Calculated properties

MoRb2OBr5 (I4mm); r2SCAN meta-GGA (remark: without LO-TO splitting); highest phonon wavenumber at q = 0 (without LO–TO splitting) 976 cm⁻¹
BiKFr2H2F4 (I4/mmm); r2SCAN meta-GGA (remark: without LO-TO splitting); highest phonon wavenumber at q = 0 (without LO–TO splitting) 1261 cm⁻¹
MoTa4 (R-3m), +2.25% uniaxial strain along [11-20]; HISS; density of states N(E) averaged over approximately EF ± 0.2 eV 0.796 states/eV per atom; E_strained − E_unstrained 6.017 meV per atom; applied uniaxial stress (σ > 0 for tension) 5.160 GPa
ScGa2AlN4 (Pmm2); DFT (PBEsol); polycrystalline shear wave velocity 3.985 km s⁻¹; ΘD (elastic) 583.0 K